Calculated properties

With r2SCAN meta-GGA, we obtain for an ordered alloy with Zn on 1 of 16 Si sites in Si (space group Fd-3m, cubic) (charge-neutral Si<sub>15</sub>Zn cell with F-43m symmetry, under [111] uniaxial tensile stress, remaining stresses zero) a deformation energy ΔE at 15% strain in tension of 170.4 meV atom⁻¹, a deformation energy ΔE at 17.5% strain in tension of 227.2 meV atom⁻¹, a deformation energy ΔE at 20% strain in tension of 285.8 meV atom⁻¹ and a deformation energy ΔE at 22.5% strain in tension of 343.5 meV atom⁻¹.
Calculations on rhombohedral NbLiO<sub>3</sub> (space group R3c, rhombohedral) (LiNbO<sub>3</sub> structure, (0001) biaxial tension, equal in-plane strains, zero out-of-plane normal stress) with r2SCAN meta-GGA (remark: past the first instability in r2SCAN) yield a strain energy at 6% biaxial strain of 44.3 meV atom⁻¹, a strain energy at 8% biaxial strain of 74.1 meV atom⁻¹, a strain energy at 8.5% biaxial strain of 82.2 meV atom⁻¹, a strain energy at 9% biaxial strain of 90.4 meV atom⁻¹, a strain energy at 10% biaxial strain of 107.1 meV atom⁻¹ and a strain energy at 12% biaxial strain of 140.8 meV atom⁻¹.
With r2SCAN meta-GGA, we obtain for cubic GaAs (space group F-43m, cubic) (hydrostatic tensile loading) an elastic strain energy per atom at an average linear strain of 12% of 438.6 meV atom⁻¹, an elastic strain energy per atom at an average linear strain of 14% of 559.2 meV atom⁻¹, an elastic strain energy per atom at an average linear strain of 16% of 684.7 meV atom⁻¹ and an elastic strain energy per atom at an average linear strain of 18% of 813.0 meV atom⁻¹.
Calculations on CoSi2 (space group Fm-3m) (fluorite-type structure, in compression along [110], other stresses relaxed) with r2SCAN meta-GGA (remark: past the first instability in r2SCAN) yield an energy increase ΔE over the unstrained state at 6% compressive strain of 24.4 meV atom⁻¹, an energy increase ΔE over the unstrained state at 8% compressive strain of 40.0 meV atom⁻¹, an energy increase ΔE over the unstrained state at 10% compressive strain of 58.2 meV atom⁻¹, an energy increase ΔE over the unstrained state at 12% compressive strain of 79.5 meV atom⁻¹, an energy increase ΔE over the unstrained state at 12.5% compressive strain of 85.3 meV atom⁻¹ and an energy increase ΔE over the unstrained state at 13% compressive strain of 91.2 meV atom⁻¹.